DFT (PBEsol) run on Ti3Co2PtGe3 (R32) finished: mixing enthalpy with respect to P-6m2 TiPtGe and P-6m2 TiCoGe = -2.765 meV/atom, ν_VRH = 0.305, longitudinal sound speed in the polycrystalline material = 5.662 km s⁻¹, aggregate shear-wave velocity V_S = 3.001 km s⁻¹, Debye temperature from elastic constants = 416.1 K